Computed values

monoclinic GeO5Y2 (C2/c), neutral V_O by r²SCAN => net moment change per monovacancy (ΔM_vac) 0.00 Bohr magnetons
orthorhombic MgO4SiZn (I212121) by r²SCAN => net magnetization 0.00 μ_B/atom
Ba2PbTiO6 (Pm) by r²SCAN => net magnetization 0.00 μ_B/atom
tetragonal Ba4Hf3O12Th (P4/mnc) by HSE => volume 15.5 Å³/atom
tetragonal Ge3Pt4Y (P4/mmm) by GGA-PBEsol => net magnetization 0.00 μ_B/atom
La4IrCu2Si3HCl (R3m) by r²SCAN => volume 21.1 Å³/atom
Li4MgO3 (Pbcn) by HSE => calculated band-gap energy 6.07 eV
Y2O (P-3m1), no spin by r²SCAN => calculated density 4.44 g/cm3, cohesive energy of the solid 5.75 eV per atom, density of states at the Fermi level 1.188 per eV per atom